{"compound": "(111)-oriented bixbyite In2O3 with a bare surface", "system": "surface In atom (bonded to 6 O; 1.0 Å below the adsorbate-free surface's top heavy atom) beside reacted WF6 (split into F5W (on In and O) and F (on In)), coverage 0.56 per nm²", "method": "r2SCAN ΔSCF on r2SCAN+rVV10 geometries", "remark": "its lab check passed, but had no case like this; its calibration, in a metal, may not carry over; other products may be lower", "core-level In 3d5/2 binding energy (from the vacuum level of the adsorbate-free surface, calibrated to one measured line) [eV]": 449.45}
{"compound": "hydroxylated wurtzite ZnO(0001) with a bridging OH density of 5.6 × 10¹⁴ cm⁻²", "system": "In atom (in C4H12InN2; bonded to 2 N, and to 2 O of the surface) of the adsorbed product of the step O-H* + In(NMe2)3 → O-In(NMe2)2* + HNMe2, coverage 0.92 per nm²", "method": "PBEsol ΔSCF on r2SCAN+rVV10 geometries", "remark": "its lab check passed, but had no case like this; the slab has an unscreened polarization field; the slab's own field lowers the top's lines by roughly 0.2 eV against the substrate's; its calibration, in a metal, may not carry over; the product may have lower forms", "core-level In 3d5/2 binding energy (from the vacuum level of the adsorbate-free surface, calibrated to one measured line) [eV]": 447.07}